Si(100)-(2×1) with F-saturated dimers (1 F on each dimer Si), one impact of a neutral 50 eV Ar atom, normal incidence, aimed 0.1 Å from the highest Si atom, on a line passing 0.59 Å from an F 1.5 Å above the top and 0.10 Å from an Si at the top, slab at 0 K, depths below the host's highest atom, negative above it
functional: r2SCAN molecular dynamics
remark: one trajectory, not a mean
kinetic energy (KE) of the bombarding particle after 0.8 fs: 50.01 eV
kinetic energy (KE) of the bombarding particle after 5 fs: 49.87 eV
kinetic energy (KE) of the bombarding particle after 9.2 fs: 48.10 eV
kinetic energy (KE) of the bombarding particle after 13.6 fs: 37.07 eV
kinetic energy (KE) of the bombarding particle after 16.7 fs: 25.59 eV
kinetic energy (KE) of the bombarding particle after 19.1 fs: 19.87 eV

slab of Si₀.₅Ge₀.₅(100)-(2×1) with one Cl at each end of every surface dimer, one impact of a neutral 15 eV Ar atom, 0° incidence, line of flight 0.53 Å from Cl located 2.0 Å above the top and 1.22 Å from Ge located at the top, surface temperature 0 K, depths relative to the host's highest atom, below positive
functional: r2SCAN molecular dynamics
remark: one trajectory, not a mean
kinetic energy (KE) of the bombarding particle after 60.1 fs: 3.53 eV
kinetic energy (KE) of the bombarding particle after 74.8 fs: 3.43 eV
kinetic energy (KE) of the bombarding particle after 92.8 fs: 3.24 eV
kinetic energy (KE) of the bombarding particle after 107.8 fs: 3.42 eV
kinetic energy (KE) of the bombarding particle after 137.8 fs: 3.57 eV
kinetic energy (KE) of the bombarding particle after 152.8 fs: 3.58 eV

aminated monoclinic HfO2(001), with 3.8 bridging NH2 and 3.8 bridging OH per nm², after adding 3.8 HF per nm², one impact of a neutral 25 eV Ar atom, incident at 0° to the surface normal, trajectory 0.12 Å from F (height 0.3 Å above the top) and 1.94 Å from Hf (depth 0.8 Å below the top), 0 K slab, snapshot at peak projectile force
functional: r2SCAN molecular dynamics
remark: the total energy wasn't well conserved; one trajectory, not a mean
projectile kinetic energy Ek: 11.51 eV

amorphous SiO₂ with 4.1 Si-CH₃ per nm², one impact of a neutral 25 eV Ar atom, 0° incidence, line of flight 1.54 Å from O located 3.2 Å under the top and 1.40 Å from O located 5.8 Å under the top, surface temperature 0 K, depths relative to the host's highest atom, below positive
functional: r2SCAN molecular dynamics
remark: the total energy wasn't well conserved; one trajectory, not a mean; a learned potential made the glass
kinetic energy (KE) of the bombarding particle after 1.2 fs: 25.02 eV
kinetic energy (KE) of the bombarding particle after 7.1 fs: 25.02 eV
kinetic energy (KE) of the bombarding particle after 13 fs: 25.02 eV
kinetic energy (KE) of the bombarding particle after 18.9 fs: 25.03 eV
kinetic energy (KE) of the bombarding particle after 24.8 fs: 25.04 eV
kinetic energy (KE) of the bombarding particle after 30.7 fs: 24.83 eV

bare W(100), one impact of a neutral 25 eV He atom, incident along the normal, on a line that passes 0.93 Å from W at the top and 1.44 Å from W 1.5 Å below the top, slab at 0 K, depths below the host's highest atom, negative above it
functional: r2SCAN molecular dynamics
remark: one trajectory, not a mean
kinetic energy (KE) of the bombarding particle after 12.5 fs: 19.93 eV
kinetic energy (KE) of the bombarding particle after 14.6 fs: 17.81 eV
kinetic energy (KE) of the bombarding particle after 22 fs: 2.23 eV
kinetic energy (KE) of the bombarding particle after 55.8 fs: 11.38 eV
kinetic energy (KE) of the bombarding particle after 112.9 fs: 5.50 eV
kinetic energy (KE) of the bombarding particle after 186.1 fs: 1.71 eV

β-Si₃N₄(0001), bare and reconstructed, one impact of a neutral 35 eV Ar atom, incident at 90° to the surface plane, undeflected path 1.78 Å from N and 0.46 Å from Si, respectively 0.8 and 1.9 Å beneath the highest host atom, depth positive below that atom, target temperature 0 K
functional: r2SCAN molecular dynamics
remark: one trajectory, not a mean
kinetic energy (KE) of the bombarding particle after 1 fs: 35.03 eV
kinetic energy (KE) of the bombarding particle after 6 fs: 34.89 eV
kinetic energy (KE) of the bombarding particle after 11 fs: 33.93 eV
kinetic energy (KE) of the bombarding particle after 16.2 fs: 30.35 eV
kinetic energy (KE) of the bombarding particle after 21.9 fs: 18.39 eV
kinetic energy (KE) of the bombarding particle after 24.9 fs: 9.05 eV

bare amorphous InGaZnO4, one impact of a neutral 15 eV Ar atom, incident along the normal, aimed at a point 0.1 Å from the middle of the widest gap between the top atoms, on a line that passes 1.13 Å from O 1.8 Å below the top and 1.83 Å from Zn 2.4 Å below the top, slab at 0 K, depths below the host's highest atom, negative above it
functional: r2SCAN molecular dynamics
remark: the total energy wasn't well conserved; one trajectory, not a mean; a learned potential made the glass
kinetic energy (KE) of the bombarding particle after 1.3 fs: 15.02 eV
kinetic energy (KE) of the bombarding particle after 8.9 fs: 14.88 eV
kinetic energy (KE) of the bombarding particle after 16.7 fs: 13.72 eV
kinetic energy (KE) of the bombarding particle after 25.1 fs: 9.92 eV
kinetic energy (KE) of the bombarding particle after 34.9 fs: 7.31 eV
kinetic energy (KE) of the bombarding particle after 46.1 fs: 5.97 eV

Ge(100)-(2×1) with Cl-saturated dimers (1 Cl on each dimer Ge), one impact of a neutral 25 eV Ar atom, 0° incidence, line of flight 0.90 Å from Cl located 2.0 Å above the top and 0.65 Å from Ge located at the top, surface temperature 0 K, depths relative to the host's highest atom, below positive
functional: r2SCAN molecular dynamics
remark: one trajectory, not a mean
kinetic energy (KE) of the bombarding particle after 1.2 fs: 25.01 eV
kinetic energy (KE) of the bombarding particle after 7.1 fs: 24.94 eV
kinetic energy (KE) of the bombarding particle after 13 fs: 24.09 eV
kinetic energy (KE) of the bombarding particle after 19.3 fs: 19.33 eV
kinetic energy (KE) of the bombarding particle after 25.1 fs: 11.13 eV
kinetic energy (KE) of the bombarding particle after 26.9 fs: 9.50 eV